Computed values

When the Al–vacancy complex (AlSi–VO) in Si₂N₂O [Cmc2₁] (net charge +1 e) is calculated with DFT-r2SCAN (remark: such values missed their lab check; the frozen core may make Si's shifts 10 to 20% too large), the Si 2p XPS binding energy shift from the pristine host (initial-state approximation, one atom 3.9 Å away from the defect center) is 0.85 eV, the initial-state EB(defective) − EB(pristine) for Si 2p, averaged over 2 atoms 4.7 Å from the defect center is 0.86 eV and the Si 2p XPS binding energy shift from the pristine host (initial-state approximation, one atom 4.9 Å away from the defect center) is 0.83 eV. When a 2-atom Ta cluster on Si(111), with one CH3 on each top Si atom (unreacted with the surface) is calculated with HSE06+D3(BJ)//r²SCAN+rVV10 (remark: the same calculation in r2SCAN+rVV10 missed its lab check; may include a change of the surface itself; rests on an intact structure that is metastable against reacting with the surface; a lower structure may have been missed), the energy of the heaped or upright form less the flat-lying form is -0.45 eV. We ran DD-RSH-CAM on interstitial Au (Auᵢ) in rock-salt MgO (remark: the guest may have taken a host atom's site) and found that its nearest-neighbor Au-O distance (charge state -1) is 2.10 Å. When 2L MoS₂ (R-type, AbA BcB → AbA CaC sliding) (+4% in-plane biaxial strain, sites labeled bottom to top, uppercase for anions and lowercase for cations) is calculated with DFT (LDA) (remark: not checked against measurements), the single-layer 2D elastic constant C11 is 109.7 N/m and the single-layer 2D elastic constant C12 is 26.8 N/m.